Within ωB97X-D3(BJ), the ligand-exchange pathway from Mo(CH2CHCH2)4 + BH3 to MoH(CH2CHCH2)3 + BH2CH2CHCH2 in the gas phase is found to have a d(Mo–H) of the new bond in the first product of 1.68 Å, a MBO of the newly formed Mo–H bond in product 1 of 0.90, a Hirshfeld atomic charge of molybdenum in product 1 of 0.49 e, a newly formed B–C bond distance in product 2 of 1.57 Å, a Mayer bond order of the new B-C bond in the second product of 1.07 and a Hirshfeld partial charge q(B) in the second product of 0.10 e.
Within r2SCAN, an O atom (bonded to 2 Ga and 1 Zn; 3.23 Å from the defect) at interstitial H (charge -1; as H on metal; nearest metals Ga at 1.6 Å, Ga at 2.5 Å, Zn at 2.6 Å, Ga at 2.9 Å and Ga at 3.1 Å) in amorphous gallium zinc oxide with an atomic Ga:Zn ratio of 2:1 (remark: such values missed their lab check; a learned potential made the glass; usually not the lowest form at this charge) is found to have a ¹⁷O quadrupole coupling C_Q (eQV_zz/h) of -2.26 MHz and a quadrupolar asymmetry parameter η_Q of 0.74.
Within PBE0-D3(BJ)//ωB97X-D3(BJ), the gas-phase ion-pair formation e⁻ + NbF5(NCMe) → NbF5⁻ + MeCN⁺ + e⁻ (NCMe: acetonitrile) (remark: not checked against measurements) is found to have a thermochemical threshold E_th(0 K) of 10.80 eV.
Within rev-vdW-DF2, CH3O adsorbed on Ru(10-15) precovered with trimethylenemethane at 2.2 per nm² (1.35 nm² cell, tmm: trimethylenemethane) (remark: the layer rearranges into a lower form than its reference; the search may have missed a lower arrangement of the layer) is found to have a q_ads (Bader) of -0.50 e, a work-function difference between the surface with and without the adsorbate of -0.13 eV and a harmonic ν_max of the adsorbate of 2979 1/cm.